| formula | case | method | remark | ΔE_seg for the lowest-energy segregation site, bulk CuAl2 substitutional reference (negative = attractive) [eV] |
|---|---|---|---|---|
| W on a Cu site at the Σ5 (310)[001] symmetric tilt grain boundary of θ-phase CuAl2 | one impurity atom per 0.91 nm² | PBEsol | not checked against measurements; the solute relaxes over 1 Å off that site | -0.05 |